DFT results

Nb5Ta in P-62m / DFT-r2SCAN / crystal density 9.631 g/cm3 / mean nearest-neighbour (NN) spacing 2.851 Å / length of lattice vector a 4.959 Å / unit-cell parameter c 5.225 Å / ⟨d⟩ from the Nb site to its 12 NNs 2.978 Å